[PBEsol] Si: silicon with 3 B added and 4 Si removed, in charge state −2, structure 44e415: total energy change from the initial state = -2.66 eV
[PBEsol] GaN: GaN with 2 N added, in charge state +1, structure c8b57a: total energy change from the initial state = 0.10 eV
[PBEsol] Ru: the Ru(0001) surface with 1 F and 2 Ru added, structure 7e8426: total energy change from the initial state = -0.70 eV
[PBEsol] HfO2: monoclinic HfO2 with 1 C and 2 N added, and 2 O removed, structure d1d0f7: total energy change from the initial state = 0.12 eV
[PBEsol] SiC: 4H-SiC with 1 C, 1 O and 1 P added, in charge state −1, structure 8e7f94: total energy change from the initial state = -6.85 eV
[DFT (r2SCAN)] Ge: germanium with 1 B and 1 N added, and 3 Ge removed, in charge state −1, structure 814a2f: total energy change from the initial state = -0.62 eV
[PBEsol] InP: the InP(110) surface with 2 O and 1 S added, structure e7112e: total energy change from the initial state = 0.71 eV
[PBEsol] Al2O3: α-Al2O3 with 1 N added and 3 O removed, in charge state +1, structure 5cd89a: total energy change from the initial state = -0.37 eV
[PBEsol] MoS2: monolayer MoS2 with 2 Ni and 1 Re added, and 1 Mo and 1 S removed, structure 61b495: total energy change from the initial state = -0.35 eV
[PBEsol] AlN: AlN with 2 C and 1 H added, structure 9e9402: total energy change from the initial state = -0.22 eV
[PBEsol] ZrO2: monoclinic ZrO2 with 1 N, 1 Ti and 1 H added, and 1 Zr removed, in charge state −2, structure 6b4539: total energy change from the initial state = -2.31 eV
[PBEsol] MgO: MgO with 4 H added and 1 Mg removed, in charge state +2, structure 92ddd9: total energy change from the initial state = -0.83 eV